Computed values

We ran DFT (PBE) on a neutral missing aluminum atom (next to 9 Al and 2 Ru) in RuCoAl12 (Amm2) (28-atom cell) and found that its average nearest-neighbor outward relaxation at the defect site is -0.056 Å and its largest host-atom relaxation distance is 0.206 Å.